compound; symmetry; case; functional; remark; calculated VBM–CBM gap [eV]; measured
intermetallic WNb₃; R-3m; -; GGA-PBE; -; 0.00; -
Ti₄LaSr₂NaO₁₂; P-42m; -; r2SCAN+D3(BJ); -; 2.30; -
SrO (strontium oxide); -; sheet; HSE06@PBE; -; 3.41; -
Mg₃S₂Se; P-3m1; +2% biaxial strain parallel to (11-20), zero out-of-plane strain; DFT-LDA; -; 1.71; -
Sn₃SSe₅; -; sheet; HSE03; -; 1.34; -
ordered Zr₀.₅Ti₀.₅N; P4/mmm; +0.75% (100) biaxial strain; GGA-PBE; -; 0.00; -
SnHfSi₂O₈; P2; -; HSE06@PBE; -; 5.44; -
cubic Li₂S; -; -; GGA-PBEsol; -; 3.20; -
quartz-type BPO₄; -; -; HSE06@PBE; -; 9.26; -
HfSe₂ (hafnium selenide); P-3m1; lattice fixed to that of HfS₂; r²SCAN; -; 0.00; unstrained HfSe2 (P-3m1): band gap = 1.1 eV
MoTe₂ (molybdenum telluride); -; sheet; DFT-LDA; -; 1.24; -
AlGa₅P₄As₂; P3m1; under uniaxial strain of -1.6% in the [11-20] direction; WC; -; 0.32; -
Zn2SSe; P3m1; -; GLLB-SC; -; 2.58; -
ordered PdSe₀.₅Te₀.₅; P-6m2; -1% (0001) biaxial strain; DFT-LDA; -; 0.00; -
GeSc2Te4; F222; -; GGA-PBEsol; doubtful: the gap is so narrow that the bands may be crossed or inverted; 0.07; -
SnCO4; Cc; -; HSE06@PBE; -; 4.12; -
Na₂ZnSnO₄ (sodium zinc tin oxide); C222₁; lattice fixed to that of Na₂ZnGeO₄; HSE06@PBE; -; 3.60; -
GeSiO4; P2; on the lattice of SnSiO4; BLYP; -; 3.75; -
YTaO4; P21; +0.8% biaxial strain in the (001) plane; HSE06@PBE; -; 4.98; unstrained YTaO4 (phase not stated): optical gap = 5.2 eV (luminescence excitation spectrum)
ordered SnS₀.₅Te₁.₅; P3m1; -; rev-vdW-DF2; -; 0.00; -
WHf₂SiC₄; P3m1; -; GGA-PBE; -; 0.00; -
MgHgS2; R3m; -; HSE06@PBE; -; 1.71; -
CsLiZnF₄ (cesium lithium zinc fluoride); P4/mmm; -; rVV10; -; 3.70; -
intermetallic Fe₆Co₆PtNi; P4mm; under uniaxial strain of +3% in the [100] direction; GGA-PBE; -; 0.00; -
MgZnO2; P-6m2; -; HSE; -; 2.95; Mg0.5Zn0.5O (alloy): band gap = 4.5 eV (film)
NbTaAgLiO₆; C2; -; GGA-PBE; -; 2.37; -
pyrite-type RuS₂; -; under uniaxial strain of -4.5% in the [111] direction; GW (G0W0@PBE); -; 0.59; unstrained RuS2 (Pa-3): band gap = 1.38 eV
Pb₂TiSnO₆ (lead titanium tin oxide); Fm-3m; under uniaxial strain of -2% in the [110] direction; GGA-PBE; -; 2.52; -
Ba3Ti2ZrO9; Cmmm; -0.8% biaxial strain in the (001) plane; r²SCAN; -; 2.50; -
nevskite (BiSe); P-3m1; -; LDA (VWN); -; 0.00; -
Si3C5; -; sheet, +1.6% biaxial strain in its plane; GGA-PBE; -; 0.85; -
SnS2; I4/m; +1.5% uniaxial strain along [001], other dimensions held; DFT-LDA; doubtful: the gap is so narrow that the bands may be crossed or inverted; 0.05; SnS2 (P-3m1): band gap = 2.21 eV (single crystal, grown by chemical vapor transport)